DFT results

According to PBEsol, delafossite PdCoO2 (space group R-3m) has a density of states within about 0.2 eV of the Fermi level of 0.169 states/eV per atom.